Calculated properties

[r2SCAN] OsBaGeO₆ in P312, #149: formation energy = -1.86 eV per atom
[PBEsol] Al₄Nb₂Gd in I4/mmm, #139: formation energy = -0.41 eV per atom
[r2SCAN] NaLiPb2Cl6 in R3: shear modulus (Hill average) = 8.33 GPa, Young's modulus (Hill average) = 22.17 GPa, elastic constant C11 = 35.18 GPa, elastic constant C12 = 21.69 GPa, elastic constant C13 = 15.53 GPa
[r2SCAN] PdCo₂V₄Mn in I4/mmm, #139 (remark: doubtful): density of states within about 0.2 eV of the Fermi level = 0.877 states/eV per atom, spin polarisation near the Fermi level = 64.62 %, largest spin moment on one atom = 2.611 μB